Calculations on the reaction Rh(EtCp)(cod)* + O* → Rh(cyclo[CH2CH2CHCHCH2CHCHCH])(EtCp)* + OH* on Rh(211) precovered with 7.9 O per nm² (1.78 nm² cell, cod: 1,5-cyclooctadiene) with rev-vdW-DF2 (remark: this method missed its lab check on clean surfaces' barriers; the layer rearranges into a higher form than its reference, and a lower one may exist) yield an activation barrier from reactants adsorbed at infinite separation of 1.20 eV. Calculations on the surface reaction CHCHCHCHCH(ads) + O(ads) → CHCHCCHCH(ads) + OH(ads) on Ir(100) with RPBE//rev-vdW-DF2 (remark: a lower path, on which other bonds change too, may exist) yield an activation barrier from reactants adsorbed at infinite separation of 1.56 eV. With r2SCAN+rVV10//rev-vdW-DF2, we obtain for the reaction Ru(CH2CHCH2)2* + O* → Ru(CH2CHCH2)* + CH2CHCH2O* on Ru(0001) (remark: the same calculation in rev-vdW-DF2 missed its lab check; the saddle is only one stage's, and another may be higher; a lower path, on which other bonds change too, may exist; the barrier may be far too high, as the path may not begin at the reactant's lowest pose; DFT didn't follow the whole path) an activation barrier from reactants adsorbed at infinite separation of 2.82 eV. With r2SCAN+rVV10//rev-vdW-DF2, we obtain for the conversion of adsorbed Al(CH₃)₃Cl and adsorbed NiCl into adsorbed Al(CH₃)₂Cl and adsorbed Ni(CH₃)Cl on Al-terminated Ni₂Al₃(10-11) (remark: the same calculation in rev-vdW-DF2 missed its lab check; the barrier may be far too high, as the path may not begin at the reactant's lowest pose; only an estimate, as no saddle converged) an activation barrier from reactants adsorbed at infinite separation of 1.12 eV. Calculations on the elementary step ZrI₄(ads) + AlI₃(ads) → AlI₄(ads) + ZrI₃(ads) on Al-terminated D0_23 ZrAl₃(110) with rev-vdW-DF2 (remark: this method missed its lab check; the path's real top is probably higher; only an estimate, as no saddle converged; further bonds break past the saddle; the top lies below the separated reactants or products) yield an activation barrier from reactants adsorbed at infinite separation of 0.77 eV.